At the PET-OMat-S+D3(BJ) (machine-learned potential) level, K2ThI6 (space group P-31m) shows a single-crystal elastic constant C44 of 2.71 GPa and a Poisson's ratio (Hill) of 0.316. At the PET-OMat-S (machine-learned potential) level, Ti2Co3Al (space group R-3m) shows a single-crystal elastic constant C44 of 65.63 GPa, a Poisson's ratio (Hill) of 0.289, a vL (polycrystal) of 6.631 km/s, a transverse sound velocity vt of the polycrystalline aggregate of 3.614 km/s and a Debye temperature from elastic constants of 512.2 K. At the PET-OMAD-S+D3(BJ) (machine-learned potential) level, Ga5PAs4 (space group R3m) shows a single-crystal elastic constant C44 of 33.90 GPa, a Poisson's ratio (Hill) of 0.273, a Vickers hardness HV from an empirical formula of 5.894 GPa, a vL (polycrystal) of 4.883 km/s, a transverse sound velocity vt of the polycrystalline aggregate of 2.727 km/s and a Debye temperature from elastic constants of 325.1 K. At the SevenNet-0 (machine-learned potential) level, Fe4HfSi3 (space group P4/mmm) shows a single-crystal elastic constant C44 of 84.05 GPa, a Poisson's ratio (Hill) of 0.381, a vL (polycrystal) of 6.517 km/s, a transverse sound velocity vt of the polycrystalline aggregate of 2.863 km/s and a Debye temperature from elastic constants of 423.5 K. According to GGA-PBEsol, K2SCl6 (space group Fm-3m) has a single-crystal elastic constant C44 of 10.87 GPa, a Poisson's ratio (Hill) of 0.269, a vL (polycrystal) of 3.424 km/s, a transverse sound velocity vt of the polycrystalline aggregate of 1.924 km/s and a Debye temperature from elastic constants of 218.2 K. At the HSE06 hybrid DFT level, YPtPdIn (space group F-43m) shows a single-crystal elastic constant C44 of 38.66 GPa, a Poisson's ratio (Hill) of 0.378, a vL (polycrystal) of 3.869 km/s, a transverse sound velocity vt of the polycrystalline aggregate of 1.715 km/s and a Debye temperature from elastic constants of 214.9 K. At the BEEF-vdW level, NaAuF6 (space group R-3) shows a single-crystal elastic constant C44 of 8.09 GPa. According to PET-OMat-S (machine-learned potential), Ga5P2As2Sb (space group I-4m2) has a single-crystal elastic constant C44 of 46.63 GPa, a Poisson's ratio (Hill) of 0.243, a Vickers hardness HV from an empirical formula of 5.616 GPa, a vL (polycrystal) of 4.793 km/s, a transverse sound velocity vt of the polycrystalline aggregate of 2.793 km/s and a Debye temperature from elastic constants of 320.8 K. According to SevenNet-0 (machine-learned potential), La2GaAl2Ge (space group P-6m2) has a single-crystal elastic constant C44 of 22.96 GPa, a Poisson's ratio (Hill) of 0.350, a vL (polycrystal) of 4.142 km/s, a transverse sound velocity vt of the polycrystalline aggregate of 1.988 km/s and a Debye temperature from elastic constants of 230.1 K. At the MACE-MPA-0 (machine-learned potential) level, PdCuGa2 (space group P4/mmm) shows a single-crystal elastic constant C44 of 20.59 GPa, a Poisson's ratio (Hill) of 0.446, a vL (polycrystal) of 3.616 km/s, a transverse sound velocity vt of the polycrystalline aggregate of 1.133 km/s and a Debye temperature from elastic constants of 157.8 K. At the PET-OMat-S (machine-learned potential) level, CaNiAsN (space group P4/nmm) shows a single-crystal elastic constant C44 of 57.48 GPa, a Poisson's ratio (Hill) of 0.318, a vL (polycrystal) of 5.681 km/s, a transverse sound velocity vt of the polycrystalline aggregate of 2.932 km/s and a Debye temperature from elastic constants of 394.7 K. At the SevenNet-0 (machine-learned potential) level, BaPdPO6 (space group P312) shows a single-crystal elastic constant C44 of 36.60 GPa, a Poisson's ratio (Hill) of 0.334, a vL (polycrystal) of 5.407 km/s, a transverse sound velocity vt of the polycrystalline aggregate of 2.699 km/s and a Debye temperature from elastic constants of 374.2 K. According to SevenNet-0 (machine-learned potential), SrThCl6 (space group R-3) (remark: doubtful: it relaxed to a cell whose proportions differ from the given one's by over 8%) has a single-crystal elastic constant C44 of 5.40 GPa, a Poisson's ratio (Hill) of 0.193, a vL (polycrystal) of 1.877 km/s, a transverse sound velocity vt of the polycrystalline aggregate of 1.158 km/s and a Debye temperature from elastic constants of 114.1 K. At the SevenNet-l3i5 (machine-learned potential) level, Sr3Y2Ag2O5Se2 (space group I4/mmm) shows a single-crystal elastic constant C44 of 22.25 GPa, a Poisson's ratio (Hill) of 0.353, a vL (polycrystal) of 4.346 km/s, a transverse sound velocity vt of the polycrystalline aggregate of 2.069 km/s and a Debye temperature from elastic constants of 257.9 K. At the GAM level, Cs4RbAgO2Te (space group P4/mmm) shows a single-crystal elastic constant C44 of 4.67 GPa, a frequency of the highest optical mode at Γ in the computed cell of 442.4 cm-1, a mixing enthalpy with respect to P4/mmm Cs5AgO2Te and P4/mmm Rb5AgO2Te of 6.140 meV atom⁻¹, a Poisson's ratio (Hill) of 0.323, a vL (polycrystal) of 2.505 km/s and a transverse sound velocity vt of the polycrystalline aggregate of 1.281 km/s. At the GGA-PBEsol level, Y2PtCu (space group Fm-3m) shows a single-crystal elastic constant C44 of 40.98 GPa, a Poisson's ratio (Hill) of 0.331, a vL (polycrystal) of 4.133 km/s, a transverse sound velocity vt of the polycrystalline aggregate of 2.077 km/s and a Debye temperature from elastic constants of 254.2 K.